RbHgScF₆ (P312)
functional: SCAN
remark: doubtful: it includes the strain energy of another functional's geometry
heat of formation: -3.06 eV atom⁻¹

Pt5InP (P4/mmm)
functional: GGA-PBEsol
heat of formation: -0.47 eV atom⁻¹